First-principles data

1. the aqueous cleavage of the Si-Si bond of SiF-Si across the dimer of a nine-atom cage cut from Si(100) and capped with H (a cluster model of silicon) by HF2⁻, 3 further explicit waters, etchant at 1 mol/L, associative path: ωB97M-V/SMD//B3LYP-D4 (remark: this method missed its lab check) Gibbs free energy of activation ΔG‡ at 25 °C for the greatest climb from the reactants or any previously reached minimum 58.1 kJ mol⁻¹, log10 of the reaction rate per bond in 1/s from the Eyring equation at 25 °C with 1 M etchant 2.6, log_10 of the per-bond second-order Eyring rate constant (M⁻¹ s⁻¹) at 25 °C in the dilute limit 2.6
2. Al–O bond cleavage by Cl⁻ in the aluminum silicate cluster model Al(OH)2(H2O)-OSi(OH)3 in aqueous solution, plus 3 explicit H2O, etchant conc. 1 M, route beginning with attachment of the incoming group to the metal: r2SCAN-D4/SMD//B3LYP-D4 (remark: this method missed its lab check; the metal has fewer neighbors than in many solids, so may react far more easily than its film; the metal may hold too few waters; ωB97M-V's barriers on metals are below measured ones; forms with a further bridge, which can be much lower, were left out) Gibbs free energy of activation ΔG‡ at 25 °C for the greatest climb from the reactants or any previously reached minimum 59.3 kJ mol⁻¹, log10 of the reaction rate per bond in 1/s from the Eyring equation at 25 °C with 1 M etchant 2.4
3. wet-etch reaction in which aqueous HF2⁻ breaks the Si-Si bond of silicon modeled as a SiF3-SiH3 cluster, 3 added explicit waters, c(etchant) = 1 mol/L, along the associative path: LC-ωPBE-D3(BJ)/SMD//B3LYP-D4 (remark: this method missed its lab check) Gibbs free energy of activation ΔG‡ at 25 °C for the greatest climb from the reactants or any previously reached minimum 74.2 kJ mol⁻¹, log10 of the reaction rate per bond in 1/s from the Eyring equation at 25 °C with 1 M etchant -0.2
4. the aqueous oxidation of the Ge-Ge bond of GeH(SiH3)2-GeH3 (a cluster model of SiGe) by H2O2, 3 further explicit waters, etchant at 1 mol/L, one-step oxidation: PBE0-D3(BJ)/SMD//B3LYP-D4 (remark: this method missed its lab check; B3LYP-D4 and ωB97M-V disagree, so the saddle may be misplaced; ωB97M-V's barriers for Ge and SiGe are far above those from measured etch rates) Gibbs free energy of activation ΔG‡ at 25 °C for the greatest climb from the reactants or any previously reached minimum 159.3 kJ mol⁻¹, log10 of the reaction rate per bond in 1/s from the Eyring equation at 25 °C with 1 M etchant -15.1
5. H3PO4-assisted hydrolysis of the Si–N bond in the silicon nitride cluster model Si(NH2)3-NHSiF3 in aqueous solution, 3 added explicit waters, c(etchant) = 1 mol/L, along the associative path: LC-ωPBE-D3(BJ)/SMD//B3LYP-D4 (remark: this method missed its lab check; probably overstates the barrier, as another protonated group would leave first; ωB97M-V's Si-N barriers are far below those from measured etch rates) effective activation Gibbs energy at 25 °C (maximum rise above the lowest preceding minimum, reactants and off-path minima included) 127.1 kJ mol⁻¹, log10 of the reaction rate per bond in 1/s from the Eyring equation at 25 °C with 1 M etchant -9.5
6. F⁻-induced Si–N bond scission in Si(NH2)F2-NHSiH3 (a cluster representing silicon nitride) in water, 3 additional explicit H₂O, etchant at 1 mol L⁻¹, alternative pathway (associative) rather than the lowest found: DLPNO-CCSD(T)/CBS//B3LYP-D4 plus ωB97M-V/SMD solvation (remark: this method missed its lab check; ωB97M-V's Si-N barriers are far below those from measured etch rates) Gibbs free energy of activation ΔG‡ at 25 °C for the greatest climb from the reactants or any previously reached minimum 64.9 kJ mol⁻¹
7. the aqueous oxidation of the Ge-Si bond of Ge(SiH3)(OH)2-SiH3 (a cluster model of SiGe) by H2O2, 3 further explicit waters, etchant at 1 mol/L, an alternative to the lowest path found, multistep oxidation: DLPNO-CCSD(T)/CBS//B3LYP-D4 plus ωB97M-V/SMD solvation (remark: this method missed its lab check; ωB97M-V's barriers for Ge and SiGe are far above those from measured etch rates) Gibbs free energy of activation ΔG‡ at 25 °C for the greatest climb from the reactants or any previously reached minimum 98.7 kJ mol⁻¹
8. the aqueous oxidation of the Si-Si bond of Si(GeH3)(SiH3)(OH)-SiH3 (a cluster model of SiGe) by peracetic acid, 3 further explicit waters, etchant at 1 mol/L, multistep oxidation: ωB97M-V/C-PCM//B3LYP-D4 (remark: this method missed its lab check) Gibbs free energy of activation ΔG‡ at 25 °C for the greatest climb from the reactants or any previously reached minimum 100.4 kJ mol⁻¹, log10 of the reaction rate per bond in 1/s from the Eyring equation at 25 °C with 1 M etchant -4.8
9. the aqueous cleavage of the Si-N bond of Si(NH2)2F-NHSiH3 (a cluster model of silicon nitride) by F⁻, 2 further explicit waters, etchant at 1 mol/L, associative path: r2SCAN-D4/SMD//B3LYP-D4 (remark: this method missed its lab check; ωB97M-V's Si-N barriers are far below those from measured etch rates) effective activation Gibbs energy at 25 °C (maximum rise above the lowest preceding minimum, reactants and off-path minima included) 77.4 kJ mol⁻¹, log10 of the reaction rate per bond in 1/s from the Eyring equation at 25 °C with 1 M etchant -0.8
10. HCl-mediated Si–N bond cleavage in the Si(NHSiH3)2(OH)-NHSiH3 cluster model of SiN_x in water, direct reaction with 1 molar preassociated etchant, no adduct formed, 3 added explicit waters, not the lowest path identified: r2SCAN-D4/SMD//B3LYP-D4 (remark: this method missed its lab check; ωB97M-V's Si-N barriers are far below those from measured etch rates) Gibbs free energy of activation ΔG‡ at 25 °C for the greatest climb from the reactants or any previously reached minimum 55.6 kJ mol⁻¹
11. aqueous-phase oxidation of InCl2(H2O)-AsH2 (a model cluster for InAs) with Br2 at the In-As bond, 3 additional explicit water molecules, 1 M etchant, single-step oxidation: r2SCAN-D4/SMD//B3LYP-D4 (remark: this method missed its lab check; rough, as its top isn't a saddle; the metal has fewer neighbors than in many solids, so may react far more easily than its film; the metal may hold too few waters; ωB97M-V's barriers on metals are below measured ones) Gibbs free energy of activation ΔG‡ at 25 °C for the greatest climb from the reactants or any previously reached minimum 13.0 kJ mol⁻¹, log10 of the reaction rate per bond in 1/s from the Eyring equation at 25 °C with 1 M etchant 10.5
12. splitting of the germanium–oxygen bond in GeH3-OH by the joint action of HF and the H3O⁺ cation in water, 3 extra explicit H2O, [preassociated etchant] = 1 M, associative mechanism: DLPNO-CCSD(T)/CBS//B3LYP-D4 plus ωB97M-V/SMD solvation (remark: this method missed its lab check; rough, as its top isn't a saddle) Gibbs free energy of activation ΔG‡ at 25 °C for the greatest climb from the reactants or any previously reached minimum 15.6 kJ mol⁻¹, log10 k (Eyring, per bond, k in s⁻¹, 25 °C, 1 M preassociated etchant) 10.1
13. Si–Cl bond cleavage by F⁻ in Si(SiH3)3–Cl (a cluster model of halogen-etched silicon) in aqueous solution, 4 added explicit waters, c(etchant) = 1 mol/L, along the associative path: LC-ωPBE-D3(BJ)/SMD//B3LYP-D4 (remark: this method missed its lab check; rough, as its top isn't a saddle) Gibbs free energy of activation ΔG‡ at 25 °C for the greatest climb from the reactants or any previously reached minimum 44.4 kJ mol⁻¹, log10 of the reaction rate per bond in 1/s from the Eyring equation at 25 °C with 1 M etchant 5.0
14. oxidation of the Si-Ge bond in the SiGe cluster model SiH2(OH)-GeH3 by aqueous peracetic acid, stepwise oxidative pathway, 1 M etchant, 3 added explicit waters: ωB97M-V/SMD//B3LYP-D4 (remark: this method missed its lab check; ωB97M-V's barriers for Ge and SiGe are far above those from measured etch rates) Gibbs free energy of activation ΔG‡ at 25 °C for the greatest climb from the reactants or any previously reached minimum 81.2 kJ mol⁻¹, log10 of the reaction rate per bond in 1/s from the Eyring equation at 25 °C with 1 M etchant -1.4, log_10 of the per-bond second-order Eyring rate constant (M⁻¹ s⁻¹) at 25 °C in the dilute limit -1.4
15. the aqueous cleavage of the Ge-H bond of GeH(SiH3)F-H (a cluster model of SiGe) by HF, 3 further explicit waters, etchant at 1 mol/L, an alternative to the lowest path found, direct path with no adduct: LC-ωPBE-D3(BJ)/SMD//B3LYP-D4 (remark: this method missed its lab check; ωB97M-V's barriers for Ge and SiGe are far above those from measured etch rates) Gibbs free energy of activation ΔG‡ at 25 °C for the greatest climb from the reactants or any previously reached minimum 130.8 kJ mol⁻¹
16. aqueous reaction Al(OH)2(H2O)-OSi(OH)3 + HBr (Al–O cleavage, Al silicate cluster model), microsolvated by 3 additional H2O, c(preassociated etchant) = 1 mol/L, entering ligand first adds to the metal center: LC-ωPBE-D3(BJ)/SMD//B3LYP-D4 (remark: this method missed its lab check; the metal has fewer neighbors than in many solids, so may react far more easily than its film; the metal may hold too few waters; ωB97M-V's barriers on metals are below measured ones; forms with a further bridge, which can be much lower, were left out) Gibbs free energy of activation ΔG‡ at 25 °C for the greatest climb from the reactants or any previously reached minimum 58.8 kJ mol⁻¹, log10 k (Eyring, per bond, k in s⁻¹, 25 °C, 1 M preassociated etchant) 2.5
17. cleavage of the Si–Si bond in the Si cluster model SiH(OH)2-SiH3 by HF in water, 3 additional explicit H₂O, etchant at 1 mol L⁻¹, alternative pathway (associative) rather than the lowest found: PBE0-D3(BJ)/SMD//B3LYP-D4 (remark: this method missed its lab check) Gibbs free energy of activation ΔG‡ at 25 °C for the greatest climb from the reactants or any previously reached minimum 76.9 kJ mol⁻¹
18. aqueous cleavage of the Si-N bond of Si(OPO(OH)2)(OH)2-NHSiH3 (a cluster model of nitride in phosphoric acid) by HF with H3O⁺, 3 extra explicit H2O, [preassociated etchant] = 1 M, associative mechanism: PBE0-D3(BJ)/SMD//B3LYP-D4 (remark: this method missed its lab check; ωB97M-V's Si-N barriers are far below those from measured etch rates) Gibbs free energy of activation ΔG‡ at 25 °C for the greatest climb from the reactants or any previously reached minimum 17.6 kJ mol⁻¹, log10 k (Eyring, per bond, k in s⁻¹, 25 °C, 1 M preassociated etchant) 9.7
19. Ge–O bond cleavage in GeCl2(OH)-OGeH3 (a cluster model of GeO2) by HF2⁻ in aqueous solution, 3 additional explicit H₂O, etchant at 1 mol L⁻¹, alternative pathway (associative) rather than the lowest found: r2SCAN-D4/SMD//B3LYP-D4 (remark: this method missed its lab check) Gibbs free energy of activation ΔG‡ at 25 °C for the greatest climb from the reactants or any previously reached minimum 30.7 kJ mol⁻¹
20. aqueous oxidation of the Si-C bond of Si(OH)3-CH3 (a cluster model of a low-k organosilicate) by HO2⁻, stepwise oxidative pathway, 1 M etchant, 3 added explicit waters: ωB97M-V/C-PCM//B3LYP-D4 (remark: this method missed its lab check; probably too high, as this functional overestimates saddles with a long O-O bond) Gibbs free energy of activation ΔG‡ at 25 °C for the greatest climb from the reactants or any previously reached minimum 126.1 kJ mol⁻¹, log10 of the reaction rate per bond in 1/s from the Eyring equation at 25 °C with 1 M etchant -9.3
21. water attack on the SiN_x model cluster Si(NH2)2F-NH2 in the aqueous phase with rupture of the Si–N bond, extra explicit H2O: 3, medium: pure water, mechanism: associative: ωB97M-V/SMD//B3LYP-D4 (remark: this method missed its lab check; ωB97M-V's Si-N barriers are far below those from measured etch rates) Gibbs free energy of activation ΔG‡ at 25 °C for the greatest climb from the reactants or any previously reached minimum 67.4 kJ mol⁻¹, log10 of the Eyring rate constant per bond (s⁻¹) in pure water at 25 °C 1.0
22. aqueous-phase splitting by the HF2⁻ ion of the Al–N linkage in the [Al(OH)3–NH2]⁻ cluster representing AlN at high pH, plus 3 explicit H2O, etchant conc. 1 M, route beginning with attachment of the incoming group to the metal: DLPNO-CCSD(T)/CBS//B3LYP-D4 plus ωB97M-V/SMD solvation (remark: this method missed its lab check; continuum solvation is poor at so high a charge; the metal has fewer neighbors than in many solids, so may react far more easily than its film; the metal may hold too few waters; ωB97M-V's barriers on metals are below measured ones) Gibbs free energy of activation ΔG‡ at 25 °C for the greatest climb from the reactants or any previously reached minimum 14.7 kJ mol⁻¹, log10 of the reaction rate per bond in 1/s from the Eyring equation at 25 °C with 1 M etchant 10.2
23. aqueous reaction in which a water molecule, assisted by HF, cleaves the Si-Cl bond of Si(OH)3-Cl, direct reaction in 1 M etchant without forming an adduct, 3 extra explicit solvent waters: ωB97M-V/C-PCM//B3LYP-D4 (remark: this method missed its lab check) Gibbs free energy of activation ΔG‡ at 25 °C for the greatest climb from the reactants or any previously reached minimum 52.9 kJ mol⁻¹, log10 of the reaction rate per bond in 1/s from the Eyring equation at 25 °C with 1 M etchant 3.5
24. rupture of the B–O bond of B(OH)2-OSi(OH)3 (a molecular model of borosilicate glass) by the H2PO4⁻ anion in water, 3 added explicit waters, c(etchant) = 1 mol/L, along the associative path: r2SCAN-D4/SMD//B3LYP-D4 (remark: this method missed its lab check) Gibbs free energy of activation ΔG‡ at 25 °C for the greatest climb from the reactants or any previously reached minimum 42.1 kJ mol⁻¹, log10 of the reaction rate per bond in 1/s from the Eyring equation at 25 °C with 1 M etchant 5.4
25. oxidation of the Ge–H bond in the Ge cluster model GeH(GeH3)2-H by HOCl in aqueous solution, 3 additional explicit water molecules, 1 M etchant, single-step oxidation: PBE0-D3(BJ)/SMD//B3LYP-D4 (remark: this method missed its lab check; B3LYP-D4 and ωB97M-V disagree, so the saddle may be misplaced; ωB97M-V's barriers for Ge and SiGe are far above those from measured etch rates) Gibbs free energy of activation ΔG‡ at 25 °C for the greatest climb from the reactants or any previously reached minimum 93.3 kJ mol⁻¹, log10 of the reaction rate per bond in 1/s from the Eyring equation at 25 °C with 1 M etchant -3.6
26. aqueous cleavage of the Ti-N bond of Ti(NH2)3-NHTi(NH2)3 (a cluster model of a nitrogen-rich nitride of Ti) by H3PO4, plus 3 explicit H2O, etchant conc. 1 M, route beginning with attachment of the incoming group to the metal: ωB97M-V/SMD//B3LYP-D4 (remark: this method missed its lab check; rough, as its top isn't a saddle; the metal has fewer neighbors than in many solids, so may react far more easily than its film; the metal may hold too few waters; ωB97M-V's barriers on metals are below measured ones; forms with a further bridge, which can be much lower, were left out) Gibbs free energy of activation ΔG‡ at 25 °C for the greatest climb from the reactants or any previously reached minimum 53.1 kJ mol⁻¹, log10 of the reaction rate per bond in 1/s from the Eyring equation at 25 °C with 1 M etchant 3.5
27. aqueous SiF3-OSiH3 + HCl reaction (Si–O cleavage, SiO2 cluster model), 3 extra explicit H2O, [preassociated etchant] = 1 M, associative mechanism: ωB97M-V/C-PCM//B3LYP-D4 (remark: this method missed its lab check) Gibbs free energy of activation ΔG‡ at 25 °C for the greatest climb from the reactants or any previously reached minimum 87.7 kJ mol⁻¹, log10 k (Eyring, per bond, k in s⁻¹, 25 °C, 1 M preassociated etchant) -2.6
28. cleavage of the Si–F bond by water, assisted by HF, in the Si(SiH3)3–F cluster model of halogen-etched silicon in aqueous solution, 3 added explicit waters, c(etchant) = 1 mol/L, along the associative path: DLPNO-CCSD(T)/CBS//B3LYP-D4 plus ωB97M-V/SMD solvation (remark: this method missed its lab check) Gibbs free energy of activation ΔG‡ at 25 °C for the greatest climb from the reactants or any previously reached minimum 88.1 kJ mol⁻¹, log10 of the reaction rate per bond in 1/s from the Eyring equation at 25 °C with 1 M etchant -2.6
29. aqueous cleavage of the Si-N bond of Si(SiH3)(NH2)2-NHSiH3 (a cluster model of silicon-rich nitride) by HF, associative pathway, second alternative to the lowest one located, 3 additional explicit waters, etchant concentration 1 mol/L: ωB97M-V/SMD//B3LYP-D4 (remark: this method missed its lab check; ωB97M-V's Si-N barriers are far below those from measured etch rates) Gibbs free energy of activation ΔG‡ at 25 °C for the greatest climb from the reactants or any previously reached minimum 78.0 kJ mol⁻¹
30. the aqueous cleavage of the Si-O bond of Si(CH3)3-OSi(OH)3 (a cluster model of a silylated oxide or low-k film) by HF with acetic acid, 3 further explicit waters, etchant at 1 mol/L, its parts already together, associative path: PBE0-D3(BJ)/SMD//B3LYP-D4 (remark: this method missed its lab check) Gibbs free energy of activation ΔG‡ at 25 °C for the greatest climb from the reactants or any previously reached minimum 92.9 kJ mol⁻¹, log10 k (Eyring, per bond, k in s⁻¹, 25 °C, 1 M preassociated etchant) -3.5
31. NH3-assisted hydrolysis of the Si–N bond in the silicon nitride cluster model SiF3-N(SiH3)2 in aqueous solution, 3 added explicit waters, c(etchant) = 1 mol/L, along the associative path: r2SCAN-D4/SMD//B3LYP-D4 (remark: this method missed its lab check; ωB97M-V's Si-N barriers are far below those from measured etch rates) Gibbs free energy of activation ΔG‡ at 25 °C for the greatest climb from the reactants or any previously reached minimum 45.9 kJ mol⁻¹, log10 of the reaction rate per bond in 1/s from the Eyring equation at 25 °C with 1 M etchant 4.7
32. cleavage of the Si–F bond by water, assisted by HF, in the SiH(SiH3)2–F cluster model of halogen-etched silicon in aqueous solution, direct reaction in 1 M etchant without forming an adduct, 3 extra explicit solvent waters: LC-ωPBE-D3(BJ)/SMD//B3LYP-D4 (remark: this method missed its lab check) Gibbs free energy of activation ΔG‡ at 25 °C for the greatest climb from the reactants or any previously reached minimum 62.9 kJ mol⁻¹, log10 of the reaction rate per bond in 1/s from the Eyring equation at 25 °C with 1 M etchant 1.8